Calculated properties

In the lab, MgLa (Pm-3m) shows a band gap of 0 eV (a metal, no gap). HSE03 gives B2 MgLa [Pm3̄m, no. 221] a calculated band gap Eg of 0.00 eV.
rVV10 gives monoclinic AuTlBr₄ [C2/m, no. 12] a mean atomic volume of 33.0 Å3/atom.
DFT (r2SCAN) gives trigonal SrAg₂Se₂ [P3̄m1, no. 164] a density ρ of 6.167 g/cm3, a mean nearest-neighbour distance of 2.816 angstrom, a cell parameter a of 4.441 angstrom, a c-axis lattice parameter of 7.273 angstrom and an avg. NN distance at the Se site (4 neighbors) of 2.759 angstrom.
DFT-PBEsol gives tetragonal MgBeGe₂P₄ [I4̄, no. 82] ((001) in-plane biaxial strain of -1.2%) a lowest optical phonon frequency at Γ (imaginary shown as negative) of 106.4 cm^-1.